Simulation summary

GaAl5P6 (space group P-4m2), neutral phosphorus monovacancy (V_P) (site 2 of 3), 48-atom cell, μ_i = μ_i(pure element) | PBEsol | E_f: 4.05 eV
PdNi2Se2 (space group C2/m), neutral palladium monovacancy (V_Pd) (site 1 of 3), 40-atom cell, μ_i = μ_i(pure element) | r2SCAN | E_f: 0.60 eV
BaSrBiAt (space group R3m), neutral strontium monovacancy (V_Sr), 28-atom cell, μ_i = μ_i(pure element) | HSE06 | E_f: 3.76 eV
Cr2Ir (space group Fd-3m), neutral chromium monovacancy (V_Cr), iridium-rich, 24 atoms/cell | PBEsol | E_f: 0.88 eV